First-principles data

According to r2SCAN ΔSCF on r2SCAN+rVV10 geometries, a surface Rh atom (bonded to 9 Rh, and to Cl and W of the adsorbate; 0.2 Å above the adsorbate-free surface's top heavy atom) beside intact adsorbed WOCl4 on pristine rhodium (111) substrate (coverage 1.01 per nm²) (remark: its lab check passed, but had no case like this; partly dissociated, with a bond stretched by over 18%; at best metastable, as a reacted form is lower) has a Rh 3d5/2 BE (vs. E$_F$, one-point calibration to experiment) of 307.06 eV, a Rh 3d5/2 BE shift from the substrate signal of -0.16 eV, a Rh 3d5/2 core-level shift excluding final-state screening, relative to the same line of the substrate of -0.28 eV and a ΔBE_final(Rh 3d5/2) vs. substrate peak of 0.12 eV.